{"formula": "thermally driven ALD of Cu on Cu(111) with copper 2,4-pentanedionate, Cu(C5H7O2)2, followed by H2O", "case": "doses: 10 Pa for 2 s then 100 Pa for 10 s, with 5 s purges, acac: acetylacetonate", "xc": "a mean-field microkinetic model on optB88-vdW//rev-vdW-DF2 (worse than guessing on published processes)", "remark": "this model missed its lab check; the precursor already loosens a ligand as it lands; the model has no sink for the precursor's carbon, so any that stays limits growth; saturation is unsure, as dense layers rebuild the surface; self-limited growth, with solid C favoured", "net Cu atom uptake per ALD cycle at 400 °C [atoms/nm²]": 0.15}
{"formula": "thermal ALD of CuAl2 on Al-terminated θ-CuAl2(001) from Cu(hfac)2, then AlH(CH3)2", "case": "doses: 10 Pa for 2 s then 100 Pa for 10 s, with 5 s purges, hfac: hexafluoroacetylacetonate", "xc": "a mean-field microkinetic model on rev-vdW-DF2 (worse than guessing on published processes)", "remark": "this model missed its lab check; the precursor already loosens a ligand as it lands; the model has no sink for the precursor's carbon, so any that stays limits growth; saturation is unsure, as dense layers rebuild the surface; by-products leave only because the model's crowding weakens their binding; the cycles deposit an excess of the co-reactant's metal, off the film's composition, with solid C favoured; the co-reactant alone keeps depositing its own metal; not yet steady", "net Cu atom uptake per ALD cycle at 200 °C [atoms/nm²]": 0.52}